antipolar orthorhombic Pbca Hf0.5Zr0.5O2 with a beryllium cation fraction of 3.12% and a compensating oxygen-vacancy concentration of 1.56% of O sites, clamped to the polar phase's (111) plane at -2% biaxial strain, in its own lowest orientation, one quasi-random Zr16Hf15BeO63 cell by r2SCAN+rVV10 -> mean Be charge state from Bader partitioning, positive for electron loss 1.76 e, mean Hf charge state from Bader partitioning, positive for electron loss 2.72 e, mean Zr charge state from Bader partitioning, positive for electron loss 2.68 e, mean O charge state from Bader partitioning, positive for electron loss -1.36 e